DFT results

Hf1 S2 Se1 Sn2 Te3 [P1, #1] by rVV10 -> ΔE$_{f}$ -0.50 eV/atom
La3ScCo4Ge2Si2 [I4mm] by MACE-MPA-0 (machine-learned potential) (remark: doubtful: it relaxed to a cell whose proportions differ from the given one's by over 8%) -> ΔE$_{f}$ -0.65 eV/atom
Ca1 In5 Pt1 [P4/mmm, #123], Cd$_{In}$ defect (11-fold site), 1-in-20 replacement by r2SCAN meta-GGA -> mean density of states in a window of roughly ±0.4 eV centred on E$_{F}$ 0.308 states/eV per atom
Ga1 In6 N7 [R-3, #148], Y$_{In}$ defect, 1-in-12 replacement by HISS -> theoretical largest energy gap near the Fermi level 2.323 eV, theoretical E$_{gap}$ (HOMO-LUMO) 2.323 eV
HfZrSn [P4/nmm], (100) surface, 4.1 Å film by DFT (PBEsol) -> mean density of states in a window of roughly ±0.2 eV centred on E$_{F}$ 1.352 states/eV per atom
Ru5 Ta2 V1 [Pbam, #55], (100) surface plane, film thickness 5.3 Å by DFT (PBEsol) -> E$_{vac}$ − E$_{F}$ 4.31 eV
Au1 Cs3 Ge4 [Pmmn, #59], (100) surface plane, film thickness 17.8 Å by vdW-DF3-opt1 -> theoretical bandgap energy 0.28 eV
Ba1 Ca1 Mg1 Mo1 O6 [F-43m, #216] by DFT-LDA -> ΔE$_{f}$ -3.08 eV/atom
C5 Hf2 Nb1 Ta2 [I4/mmm, #139] by PBEsol+DMFT -> maximum PM-phase persistent d-shell moment 0.061 μB, largest unscreened (instantaneous) d-shell local moment 1.651 μB, quasiparticle mass renormalisation 1.016
As1 Ga6 P4 Sb1 [Pm, #6], neutral Va$_{P}$ defect (site 4 of 4), 24-atom simulation cell, with respect to the elemental phases by HSE06 hybrid DFT (remark: doubtful: it includes the strain energy of another functional's geometry) -> E$_{form}$ 3.55 eV
Ta5 Ti5 W2 [C2/m, #12], neutral Ta$_{Ti}$ defect (next to 6 Ta, 4 Ti and 4 W), 36-site supercell by HSE06 hybrid DFT -> mean density of states in a window of roughly ±0.4 eV centred on E$_{F}$ 0.964 states/eV per atom
GaAl6P4As3 [Imm2], Ge substituting for P (site 2 of 2), 1 in 8 by DFT-LDA (remark: doubtful: it includes the strain energy of another functional's geometry) -> substitutional energy 2.19 eV
La1 P1 Sb5 Y5 [Cm, #8] by r2SCAN meta-GGA -> atomic volume 29.6 Å³ per atom
LaRhP [I41md], Y substituting for La, 1 in 10 by r2SCAN meta-GGA -> lattice parameter a 4.125 Å, unit cell dimension c 14.35 Å, avg. dopant–NN distance (12 neighbors) 3.105 Å, change in average atomic volume -1.042 %
Si6 V1 W2 [C222, #21] by DFT (PBEsol) -> elastic Debye temperature θ$_{D}$ 625.8 K
Cd9 Hg6 Se13 Te2 [Cm, #8], small pair separation by AM05 -> theoretical E$_{gap}$ (HOMO-LUMO) 0.044 eV
Hf1 Sb1 Te1 [Immm, #71], (100) surface plane, film thickness 3.8 Å by HSEsol -> theoretical bandgap energy 0.58 eV
hafnium triselenide [P2$_{1}$/m, #11], Nb$_{Se}$ defect (site 1 of 3), 1-in-24 replacement by r2SCAN+D3(BJ)+SOC (remark: doubtful: it includes the strain energy of another functional's geometry) -> substitutional energy -0.16 eV
Cu1 Ga2 Sc2 [P4/mbm, #127], neutral Va$_{Cu}$ defect, 30-site supercell by HSE06 hybrid DFT -> mean density of states in a window of roughly ±0.4 eV centred on E$_{F}$ 0.483 states/eV per atom
Nb1 Ta4 W11 [P-4m2, #115], neutral Va$_{Ta}$ defect (next to 8 W), 32-atom simulation cell, with respect to the elemental phases by SevenNet-l3i5 (machine-learned potential) -> E$_{form}$ 3.08 eV
Cd3 Mg1 S2 Se2 [R3m, #160], (11-20) surface plane, film thickness 8.4 Å by HSE03 -> E$_{vac}$ − E$_{CBM}$ 3.89 eV
Mo1 Ta1 W1 [Fmm2, #42], (100) surface plane, film thickness 4.8 Å by r2SCAN meta-GGA -> mean nearest-neighbour distance 2.537 Å, distance between the top and bottom atomic planes of the slab 3.000 Å, shortest nearest-neighbor distance 2.481 Å
Ag1 La2 Sn2, slab cut parallel to the (100) plane, thickness t ≈ 8 Å (ordered-cell indices), Y substitution at the outermost La sites by v2-sregTM -> mean density of states in a window of roughly ±0.2 eV centred on E$_{F}$ 0.675 states/eV per atom
Ge1 Pd1 Y2 [P2$_{1}$/m, #11], (100) surface plane, film thickness 10.8 Å by DFT (PBEsol) -> surface energy σ 0.98 J/m2